compound, symmetry, case, functional, remark, result
NiPdO3, "R-3, No. 148", -, r2SCAN+U, -, net magnetization 0.00 Bohr magnetons per atom
La2Rh3Ge5, "Ibam, No. 72", -, DFT-r2SCAN, the magnetic order is undecided, maximum local moment m_max 0.17 μB; volume magnetization μ_0M 0.00 T; unsigned degree of spin polarisation at E_F 0.0 %; ferromagnetic stabilization energy relative to the lowest competing magnetic order -2 meV per magnetic atom
CaIrIn4, Pmma, -, DFT-r2SCAN, -, computed electronic band gap 0.00 eV
KSbF6, "P312, No. 149", -, DFT-HSE06, -, atomic volume 20.1 Å^3/atom
double perovskite Sr2ScSbO6, "P21/c, No. 14", -, G0W0 with spin-orbit coupling, -, computed electronic band gap 6.57 eV
Ag2TeO4, Cmmm, -, DFT-r2SCAN, -, net magnetization 0.00 Bohr magnetons per atom
BaPd5, "P6/mmm, No. 191", -, DFT-r2SCAN, -, atomic volume 19.3 Å^3/atom
Cu2NiO4, "R3m, No. 160", -, DFT-r2SCAN, -, atomic volume 9.8 Å^3/atom
LiTlO, "R-3m, No. 166", -, rev-vdW-DF2, -, net magnetization 0.00 Bohr magnetons per atom
Mn3FeF10, "P-1, No. 2", -, DFT-PBE, -, crystal density 3.56 g/cm³; energy relative to the most stable decomposition products -9 meV atom⁻¹; cohesion energy 4.36 eV/atom
Ba2CoMnO6, "C2/m, No. 12", "double counting: following, kelvin: 600", PBEsol+DMFT at 600 K, -, proportion of states on the magnetic ions at that gap's poorer edge 66 %
SrCa2H4Te, P4/mmm, "gap: HSE06, wavelength: 589, thickness: 500", DFT-r2SCAN, -, computed Kane parameter E_p for the transition across the lowest direct bandgap 0.01 eV